DFT results

[DSH] K4Cu2PSb (Amm2): computed band gap = 2.23 eV